Q: What does transition-state theory on optB88-vdW//r²SCAN+rVV10 give for the reaction C2H5S* → C2H5* + S* at a full inhibitor layer of diethyl sulfide (bound by Et2S → C2H5S* + C2H5*; 2.7 per nm²) on clean (110) facet of W (1.48 nm² surface unit cell) (remark: r2SCAN+rVV10 missed its lab check on layers' densities and losses; the loss may only thin the layer; the product can fall back, so it assumes a further step that takes 1 s; the products may lie far above their lowest places; with estimated vibrations)?
A: The base-10 logarithm of the per-site net rate in s⁻¹ at 150 °C, assuming no competing reactions is 10.2, the base-10 logarithm of the per-site net rate in s⁻¹ at 250 °C, assuming no competing reactions is 8.5, the base-10 logarithm of the per-site net rate in s⁻¹ at 350 °C, assuming no competing reactions is 7.1 and the base-10 logarithm of the per-site net rate in s⁻¹ at 450 °C, assuming no competing reactions is 6.1.

Task: estimate the RPBE//r²SCAN+rVV10 result for the reaction Ru(EtCp)2 → C14H17Ru* + H* (by C-H scission, with the H going to the surface's N; Ru(EtCp)2 = bis(ethylcyclopentadienyl)ruthenium) on bare W2N(001) with the tetragonal β-Mo2N structure (1.46 nm² surface unit cell) (remark: not checked against measurements; its electronic state is in doubt; the slab has a lower form).
Answer: E(adsorbed products) − E(separated reactants) 0.91 eV

Q: What does rev-vdW-DF2//r²SCAN+rVV10 give for the reaction Ru(C5H5)Et(CO)2* + H2 → RuH(C5H5)(CO)2* + C2H6 on amorphous Si3N4 with 4.3 NH2 and 4.3 NH per nm², carrying the product of RuCpEt(CO)2 → RuC9H10O2* (with new covalent bonds) (1.16 nm² surface unit cell) (remark: not checked against measurements; a higher saddle may lie on the way; an approximate top, which may be no true saddle; its edge-sharing tetrahedra may be unusually reactive; one patch of a glass that a learned potential made; the adsorbed and transition states count from slightly different forms of the surface; the reference surface relaxed to a lower form; the slab has a lower form)?
A: The surface reaction barrier starting from the adsorbed state is 1.88 eV.

Task: estimate the r²SCAN+rVV10 result for (ethylcyclopentadienyl)(pyrrolyl)ruthenium adsorbed on a full inhibitor layer of (dimethylamino)trimethylsilane (bound by SiMe3(NMe2) + H* → SiC3H9* + C2H7N; 2.8 per nm²), less one molecule per cell, on amorphous SiO2 with 4.1 OH per nm² (1.45 nm² cell) (remark: not checked against measurements; one patch of a glass that a learned potential made; the slab has a lower form).
Answer: adsorption energy for molecular (undissociated) adsorption, negative if favourable -0.74 eV

Task: estimate the transition-state theory on optB88-vdW//r²SCAN+rVV10 result for H2 adsorbed on O-MoOCl3*-bearing hydroxylated monoclinic ZrO2(-111) (4.5 bridging OH per nm²), from O-H* + MoOCl4 → O-MoOCl3* + HCl (in-plane cell area 1.33 nm², pressure of the gas 10 Pa) (remark: not checked against measurements).
Answer: lg θeq for molecular adsorption at 250 °C, with no reactions considered -8.1

Task: estimate the r²SCAN+rVV10 result for MoCl5 adsorbed on a full inhibitor layer of trimethoxy(propyl)silane (bound by Si(nPr)(OMe)3 → SiC6H15O3* + ½ H2; 1.4 per nm²) on clean (0001) facet of Co (1.47 nm² surface unit cell).
Answer: d_min(Cl_molecule–Co_surface) 2.35 angstrom, d_min(Mo_molecule–Co_surface) 2.37 angstrom, Mo height of the precursor above the pristine layer's top heavy atom -2.6 angstrom and adsorbate net charge from Bader analysis -1.61 e

Task: estimate the r²SCAN+rVV10 result for the reaction Ru(EtCp)(dmpd) → C14H19Ru* + H* (by C-H scission; Ru(EtCp)(dmpd) = (2,4-dimethylpentadienyl)(ethylcyclopentadienyl)ruthenium) at a full inhibitor layer of 3-hexyne (bound by hexyne → C6H9* + ½ H2; 2.7 per nm²), less one molecule per cell, on bare Cu(111) (1.48 nm² cell) (remark: not checked against measurements; an unconfirmed saddle; the inhibitors move aside, over an unknown barrier).
Answer: ΔE‡ relative to the separated reactants 0.66 eV, surface reaction barrier starting from the adsorbed state 1.60 eV and ΔETS = ETS(with inhibitor) − ETS(without inhibitor), best site on each surface 0.73 eV

Task: estimate the transition-state theory on optB88-vdW//r²SCAN+rVV10 result for Mo(CO)6 adsorbed on a full inhibitor layer of HCOOH (bound by HCOOH → CHO2* + ½ H2; 5.6 per nm²) on clean TiN (100) facet (in-plane cell area 1.78 nm², pressure of the gas 10 Pa) (remark: not checked against measurements; its electronic state is in doubt; with estimated vibrations).
Answer: lg θeq for molecular adsorption at 250 °C, with no reactions considered -9.3

Task: estimate the optB88-vdW//r²SCAN+rVV10 result for tetrakis(dimethylamido)hafnium adsorbed on a full inhibitor layer of aniline (bound by aniline → C6H6N* + H*; 3.6 per nm²), less one molecule per cell, on bare CoSi2(111) with the surface stacking sequence Si/Co/Si (1.10 nm² surface unit cell) (remark: not checked against measurements).
Answer: adsorption energy for molecular (undissociated) adsorption, negative if favourable -1.21 eV

Q: What does r²SCAN+rVV10 give for (2,4-dimethylpentadienyl)(ethylcyclopentadienyl)ruthenium adsorbed on bare Pt(111) (1.07 nm² cell) (remark: its electronic state is in doubt; the adsorbed molecule has a nearly broken bond)?
A: The adsorption energy for molecular (undissociated) adsorption, negative if favourable is -3.24 eV.

Q: What does HSE06-D3(BJ)//r²SCAN+rVV10 give for the reaction Ru(tmm)(CO)3 → Ru(tmm)(CO)2* + CO (Ru(tmm)(CO)3 = tricarbonyl(trimethylenemethane)ruthenium) at a full inhibitor layer of ethanol (bound by EtOH + OH* → C2H5O* + H2O; 5.7 per nm²) on wz-CoO(0001) with 5.7 bridging OH nm⁻², as a model of the native oxide on cobalt (1.40 nm² surface unit cell) (remark: not checked against measurements; from a constrained structure, not a true saddle; the inhibitors move aside, over an unknown barrier)?
A: The ΔE‡ relative to the separated reactants is 5.12 eV, the surface reaction barrier starting from the adsorbed state is 5.48 eV and the ΔETS = ETS(with inhibitor) − ETS(without inhibitor), best site on each surface is 3.93 eV.

Task: estimate the RPBE//r²SCAN+rVV10 result for the reaction Hf(NMe2)4 → HfC8H24N4(H)* (in which its N bonds to the surface's H, with what it took from the surface in brackets; Hf(NMe2)4 = tetrakis(dimethylamido)hafnium) on H/Ru(0001) (θ = 1 ML, fcc hollows) (1.01 nm² surface unit cell) (remark: not checked against measurements).
Answer: reaction energy with the products still adsorbed and the surface annealed, referenced to the separated reactants 0.91 eV

Q: What does transition-state theory on r²SCAN+rVV10 give for the reaction [C12H28NSi]* + MoCl5 → Cl* + [C12H28NSi]MoCl4* at a full inhibitor layer of (dimethylamino)dimethyl(octyl)silane (bound by SiMe2(nOct)(NMe2) → SiC12H28N* + ½ H2; 2.6 per nm²) on clean (110) facet of Mo (in-plane cell area 1.54 nm², pressure of the gas 10 Pa) (remark: not checked against measurements; each molecule is taken to wait as the bound ion; from a constrained structure, not a true saddle; the adsorbed precursor is ionized, so this holds only at about one per cell; the product can fall back, so it assumes a further step that takes 1 s; the top may be a constrained point on the way into the layer; with estimated vibrations)?
A: The base-10 logarithm of the per-site net rate in s⁻¹ at 250 °C, assuming no competing reactions is -4.6, the base-10 logarithm of the per-site net rate in s⁻¹ at 400 °C, assuming no competing reactions is -3.8 and the base-10 logarithm of the per-site net rate in s⁻¹ at 550 °C, assuming no competing reactions is -3.4.

Task: estimate the ωB97M-V//r²SCAN+rVV10 result for MoO2Cl2 adsorbed on a full inhibitor layer of butylsilane (bound by SiH3(nBu) + H* → SiC4H11* + H2; 2.7 per nm²), less one molecule per cell, on a-Al2O3 with a surface OH coverage of 7.2 per nm² (1.11 nm² surface unit cell) (remark: not checked against measurements; one patch of a glass that a learned potential made; the slab has a lower form).
Answer: adsorption energy for molecular (undissociated) adsorption, negative if favourable -0.74 eV

Task: estimate the transition-state theory on optB88-vdW//r²SCAN+rVV10 result for H2O adsorbed on a full inhibitor layer of acetic acid (bound by AcOH + OH* → C2H3O2* + H2O; 3.8 per nm²) on amorphous-like RuO2 layer on Ru(0001) with 3.8 surface OH per nm² (modelling Ru's native oxide) (in-plane cell area 1.57 nm², pressure of the gas 10 Pa) (remark: r2SCAN+rVV10 missed its lab check on layers' densities and losses; its electronic state is in doubt; one patch of a glass that a learned potential made).
Answer: lg θeq for molecular adsorption at 250 °C, with no reactions considered -2.2

Q: What does rev-vdW-DF2//r²SCAN+rVV10 give for the reaction Ge-H* + Ru(tmm)(CO)3 → Ge-Ru(CO)3(tmm·H)* (Ru(tmm)(CO)3 = tricarbonyl(trimethylenemethane)ruthenium) at a full inhibitor layer of (dimethylamino)trimethylsilane (bound by SiMe3(NMe2) + H* → SiC3H9* + C2H7N; 3.3 per nm²) on OH/H-terminated Si0.5Ge0.5(100) (Si-OH and Ge-H on every dimer, alternating from side to side along the row) (1.22 nm² surface unit cell) (remark: not checked against measurements; a structure isn't fully relaxed; from a constrained structure, not a true saddle; one random arrangement of the alloy)?
A: The ΔE‡ relative to the separated reactants is 4.29 eV, the surface reaction barrier starting from the adsorbed state is 4.70 eV and the ΔETS = ETS(with inhibitor) − ETS(without inhibitor), best site on each surface is 3.26 eV.